B2GP-PLYP-D3(BJ)//ωB97X-D3(BJ) run on gas-phase ion-pair formation e⁻ + OSiMe3 → SiMe3⁺ + O⁻ + e⁻, parent molecule: trimethylsiloxyl radical (remark: not checked against measurements) finished: thermodynamic threshold energy at 0 K = 9.64 eV
PBE0-D3(BJ)//ωB97X-D3(BJ) run on gas-phase ion-pair formation e⁻ + Pd(allyl) → Pd⁺ + allyl⁻ + e⁻ (remark: not checked against measurements) finished: thermodynamic threshold energy at 0 K = 9.57 eV
CCSD(T)//ωB97X-D3(BJ) run on gaseous NHCl2, name: dichloroamine finished: ionisation energy (vertical) = 10.40 eV
DFT-PBEsol run on diffusion of the Si self-interstitial along the coincidence interface of tetragonal MoSi2(110) with N-terminated WC-type TaN(0001), matched at 4:9 surface cells, rotated by 0.1°, TaN strained by 2.8% and 2.5% (remark: the same calculation in r2SCAN missed its lab check; an idealized interface) finished: migration activation energy E_a,m parallel to [-111] = 1.18 eV, activation energy for in-plane migration normal to [-111] = 1.18 eV, lowest-direction migration energy relative to bulk = 0.77 eV, migration barrier in the easiest direction minus the bulk's, plus the segregation energy = -5.75 eV
rev-vdW-DF2 run on Ta(CH3OH)(NH2) adsorbed on N-terminated ε-TaN(10-11) (remark: this method missed its lab check) finished: E_f [Ta(s)/CH4(g)/H2O(g)/NH3(g)/H2(g) references] = -0.72 eV
scalar-relativistic LDA run on single gas-phase pair of neutral W and Pb atoms, lowest electronic state found, head-on collision, by centre-of-mass energy (remark: not checked against measurements; lacks spin-orbit coupling, which matters here) finished: apsis of the collision at 1 eV = 2.032 Å, apsis of the collision at 3 eV = 1.951 Å, apsis of the collision at 10 eV = 1.784 Å, apsis of the collision at 30 eV = 1.562 Å, apsis of the collision at 100 eV = 1.285 Å
ωB97M-V/SMD//B3LYP-D4 with 12 explicit outer waters run on [Pb(C2H2N3)(H2O)4]⁺(aq), square pyramidal, singlet, ligand bound by 1 ring N; ligand, in any protonation state: 1,2,4-triazole finished: Σq_IAO(outer H2O) = 0.13 e
PBEsol ΔSCF on r2SCAN+rVV10 geometries run on bare TiSi2 (001) substrate (C54 phase), O atom (bonded to Si and Ti of the surface) of reacted O2 (split into 2 × O (on Si and Ti)), coverage 0.64 per nm² (remark: its lab check passed, but had no case like this; the thin slab distorts; the surface is metastable, as it has a lower form; other products may be lower) finished: O 1s core-level binding energy relative to E_F (calibrated against one experimental peak) = 530.27 eV
HSE06 on r2SCAN+rVV10 geometries run on polar orthorhombic (Pca21) ZrO2 with Gd on 6.25% of the cation sites and compensating vacancies on 1.56% of the O sites, clamped to the polar phase's (001) plane at +1% biaxial strain, in its own lowest orientation, one quasi-random Zr30Gd2O63 cell (remark: not checked against measurements; 4f levels left out) finished: calculated energy band gap (counting any defect levels) = 5.03 eV
HSE06-D3//r2SCAN+rVV10 run on AlMe2Cl adsorbed on hydroxylated monoclinic ZrO2(001), with 7.5 bridging OH per nm², coverage 0.93 per nm², intact (remark: not checked against measurements; counts from the monomer, though the vapour can be largely dimers) finished: adsorption energy (negative if bound) = -2.36 eV
rev-vdW-DF2//r2SCAN+rVV10 run on SiH2Cl2 on bare hex-La2O3(0001), coverage 0.83 per nm², intact (remark: not checked against measurements; at best metastable, as a reacted form is lower in r2SCAN+rVV10) finished: adsorption energy (negative if bound) = -1.08 eV
r2SCAN with semicore states run on amorphous 1:2:1 indium-gallium-zinc oxide, O atom (bonded to 2 Ga and 1 Zn at 1.85 to 1.95 Å), defect-free, quenched sample 3 (remark: such values missed their lab check; a learned potential made the glass) finished: C_Q (e²qQ/h) of ¹⁷O = 5.11 MHz
G0W0@r2SCAN + r2SCAN+rVV10 relaxation energies run on alpha-GeSe, Sn_{Se} defect (remark: a charge may not be stable; not converged with the cell's size; not checked against measurements) finished: trap level E_t − E_v (1−/0) = 0.84 eV, trap level E_t − E_v (2−/1−) = 0.89 eV
r2SCAN+rVV10 run on Ir/W(110) (single adatom, 3% biaxial tensile strain) finished: shortest interatomic distance to W at the top of the lowest hopping barrier = 2.38 Å, h_TS of the easiest hop (zero at the clean surface's outermost atom) = 1.84 Å, Bader charge at the saddle point of the lowest-barrier hop = -0.86 e, magnitude of the adatom's Hirshfeld magnetic moment (spin only) at the easiest hop's transition state = 0.00 μ_B
PBE0-D3(BJ)//ωB97X-D3(BJ) run on the gas-phase dissociative electron attachment e⁻ + RuOF2 → RuOF⁻ + F (remark: not checked against measurements; a ground state's spin is unsure) finished: thermodynamic threshold energy at 0 K = 2.04 eV
HSE06 on r2SCAN+rVV10 geometries run on rutile TiO2 with 2 Ti replaced by Sc and 1 oxygen vacancy in a supercell of 8 formula units, lowest arrangement found, (110) film clamped to the lattice of RuO2, space group Imm2 (remark: not checked against measurements; for one orientation of the dopants) finished: calculated energy band gap = 4.17 eV
LAK on r2SCAN geometries run on a-InGaO (In:Ga = 1:1), Ga atom (bonded to 4 O at 1.81 to 1.85 Å), defect-free, quenched sample 4 (remark: such values missed their lab check; a learned potential made the glass) finished: ⁷¹Ga QCC (C_Q) = 12.6 MHz
ωB97M-V//r2SCAN+rVV10 run on a-TiO2 (4.1 OH/nm²), reaction O-H* + Mo(cht)(CO)3 → O-Mo(CO)3(cht·H)* (Mo(cht)(CO)3 = tricarbonyl(cycloheptatriene)molybdenum), 1.46 nm² cell (remark: r2SCAN+rVV10 missed its lab check on barriers; one patch of a glass that a learned potential made) finished: activation barrier relative to the adsorbed state = 1.12 eV, TS energy relative to separated reactants = 0.02 eV
scalar-relativistic Hartree-Fock run on single gas-phase pair of neutral Cu and La atoms, lowest electronic state found, relative to the separate atoms (remark: not checked against measurements) finished: energy relative to the separated atoms at R = 0.3 Å = 9730.1 eV, energy relative to the separated atoms at R = 0.35 Å = 6550.3 eV, energy relative to the separated atoms at R = 0.4 Å = 4574.5 eV, energy relative to the separated atoms at R = 0.45 Å = 3202.2 eV, energy relative to the separated atoms at R = 0.5 Å = 2291.5 eV, energy relative to the separated atoms at R = 0.6 Å = 1267.6 eV
ωB97M-V//ωB97X-D3(BJ) run on the gas-phase dissociation NMe2Pr⁺ → nPr⁺ (rearranged) + NMe2, parent molecule: N,N-dimethylpropylamine (remark: not checked against measurements) finished: D(0 K) = 2.82 eV
DFT-r2SCAN run on amorphous In-Ga-Zn oxide (In:Ga:Zn = 1:1:2), Ga atom (bonded to 4 O at 1.83 to 1.89 Å), defect-free, quenched sample 2 (remark: such values missed their lab check; a learned potential made the glass) finished: ⁷¹Ga QCC (C_Q) = 10.2 MHz, quadrupole asymmetry parameter η = 0.54
rev-vdW-DF2 run on Ru(CH3NC(CH3)NCH2)(Me-amd)(CO)2 adsorbed on Ru(10-11), Me-amd: N,N'-dimethylacetamidinate finished: longest Ru-C bond length in the adsorbate = 1.97 Å, longest C-O bond length in the adsorbate = 1.24 Å
r2SCAN with half a core hole run on amorphous 3:1:2 indium-gallium-zinc oxide, O atom (of a hydroxyl; neighbours In at 2.21 Å (which has 6 O), In at 2.21 Å (5 O), In at 2.21 Å (6 O); H at 0.999 Å; 1.0 Å from the defect) at interstitial H (charge +1; as a hydroxyl; nearest metals Ga at 2.4 Å, In at 2.6 Å, In at 2.6 Å, Zn at 2.7 Å and In at 2.8 Å), 1 eV broadening, energy scale calibrated to ZnO's measured peak (remark: not checked against measurements; a learned potential made the glass) finished: O K-edge absorption cross section at the 1st of 2 peaks = 0.67 Mb, absolute height of the 2nd of 2 peaks in the oxygen K-edge absorption spectrum = 1.69 Mb
HSE06+rVV10 on r2SCAN+rVV10 geometries run on Ni/1H-WSe2 free-standing monolayer with two adjacent top-face Se monovacancies (one Ni atom) (remark: not checked against measurements) finished: ΔE‡ for downward passage through the sheet, relative to the landing site on the upper face = 3.24 eV, bottom-to-top penetration barrier (E_b) from the as-landed adsorbed state = 1.46 eV